First-principles data

Compound & Case & Method & Mean distance from O to 2 B neighbours (for the defect's O) [Å] & Bond length Si-O (at the defect) [Å] & Net spin moment [μB] \\
\hline
cubic BN & Si_{B}-O_{N}, charge 0, Cs symmetry & DFT (r2SCAN) & 1.434 & 1.679 & 0 \\